Calculated properties

When a (100)-oriented tetragonal F$_{6}$LaNaRb$_{2}$ surface (I4/m) (6.3 Å slab) is calculated with HSE06, the EA is 1.26 eV.
When Sb replacing Si in tetragonal SSiZr (P4/nmm) (site fraction 1/8) is calculated with PET-OMat-S (machine-learned potential), the substitutional energy is 1.26 eV.
When a (101)-oriented tetragonal Ge$_{2}$Sn surface (I4$_{1}$/amd) (slab thickness 8.2 Å, H-passivated) is calculated with r²SCAN, the surface energy γ relative to the bulk crystal and gas-phase H$_{2}$ is 0.362 J m-2.
We ran rVV10 on Sb replacing Pd in orthorhombic BaCl$_{4}$Pd (Pbcn) (site fraction 1/4) and found that its theoretical width of the largest electronic gap close to E$_{F}$ is 0.920 eV and its theoretical highest occupied to lowest unoccupied eigenvalue gap is 0.597 eV.
We ran DD-PBE0 on Sc substituting for Cu in CuC2N3 (Cmcm) (16.7% Sc) and found that its theoretical width of the largest electronic gap close to E$_{F}$ is 1.825 eV.
We ran PBEsol on a (010)-oriented monoclinic AlGa$_{3}$SeTe$_{5}$ surface (Cm) (6.2 Å slab) and found that its surface energy is 0.39 J m-2.
When Zn replacing Ga (12-fold site) in tetragonal CaGa$_{5}$Pt (P4/mmm) (site fraction 1/20) is calculated with LDA, the N(E) within ~0.4 eV of E$_{F}$ is 0.306 states/eV per atom.
When tetragonal Hf$_{4}$MgN$_{5}$ (I4/m) is calculated with MACE-MPA-0 (machine-learned potential), the volume is 11.4 Å3/atom.